First-principles data

Crystal	Space group	Method	Remark	Result	experiment
(100)-oriented potassium metaplumbate surface	Cmc21	r2SCAN	-	surface energy 0.42 J/m2	-
YZr3Al8	R3m	r2SCAN	the magnetic order is undecided	largest atomic moment 0.19 μB; magnetisation 0.02 T; size of the spin polarisation at Fermi level 25 %; lead of parallel spins over the best other order 2 meV per magnetic atom	-
(112)-oriented Y4Al4O11 surface	P1	r2SCAN	may be polar	surface energy 1.57 J/m2	-
LaRhGa4	Pmma	r2SCAN+rVV10	-	shear modulus 46 GPa; Young's modulus 118 GPa	-
Ag2BeSnSe4	I-42m	r2SCAN+rVV10	-	theoretical band gap 0.16 eV	-
CdIn4I6	P4/mnc	Boltzmann equation in r2SCAN	-	mean width of the phonons, as a share of their frequency, at 300 K by the Boltzmann equation in r2SCAN 40.40 %	-
Al2MoO6	P42/mnm	DD-r2SCANH with spin-orbit coupling	-	theoretical band gap 2.76 eV	-
CeRu3B2	P6/mmm	r2SCAN	-	theoretical band gap 0.00 eV	band gap 0 eV (a metal, no gap)